DFT results

[evGW0@r2SCAN] Ge2Sb2Se5 [Cm], +1.5% uniaxial strain along [100]: theoretical smallest direct gap = 0.224 eV
[HSE06] ordered Sn0.5Ge0.5O [Pc, #7], (010)-plane biaxial strain: +1%, cell clamped out of plane: theoretical smallest direct gap = 2.697 eV, median energy of the optical transitions = 5.620 eV
[LDA] Ge1 Si5 [C222, #21]: theoretical smallest direct gap = 0.506 eV
[TASK] rock-salt ZnO [Fm-3m, #225], uniaxial strain ∥ [111]: -0.5%: theoretical smallest direct gap = 3.873 eV [observed: unstrained ZnO (P63mc): band gap 3.2 eV (bulk)]
[TASK] Ba1 Li2 Nb2 O7 [I4/mmm, #139]: theoretical smallest direct gap = 2.854 eV
[r2SCANh] Al7 As2 P1 Sb4 [R3m, #160]: theoretical smallest direct gap = 1.216 eV
[HSEsol] C7H3F2As [P21/m]: theoretical smallest direct gap = 3.256 eV
[HSE06+D3(BJ)] Br1 I1 [Cmcm, #63], relaxed from Cmc2_1: theoretical smallest direct gap = 2.224 eV
[HSE06] Al1 As3 Ga2 [Cmc2_1, #36], ordering with Cmc21 symmetry, 44% of pairs unlike: theoretical smallest direct gap = 1.742 eV, energy relative to the Cmc21 order with 33% unlike pairs = 0.490 meV/atom
[HSE06] Na1 O5 P1 Zr1 [C2/c, #15]: theoretical smallest direct gap = 5.913 eV
[BLYP] Mg2Cd4Se2S3Te [Cm], +5.4% shear strain between [100] and [010]: theoretical smallest direct gap = 0.949 eV
[r2SCAN+rVV10] Sb2 Sn1 Te4 [R-3m, #166], uniaxial strain ∥ [1-100]: -0.75%: theoretical smallest direct gap = 0.373 eV
[HSE06+D3(BJ)] C4H5NO4Se [P-1], +2.4% uniaxial strain along [010]: theoretical smallest direct gap = 4.772 eV
[r2SCAN] ordered Hg0.4Zn0.6Te [I-4m2, #119]: theoretical smallest direct gap = 0.589 eV
[SCAN0] ordered PbS0.5Te0.5 [Pmc2_1, #26]: theoretical smallest direct gap = 2.488 eV
[PBEsol] Cl1 F1 H8 N2 [F-43m, #216]: theoretical smallest direct gap = 5.481 eV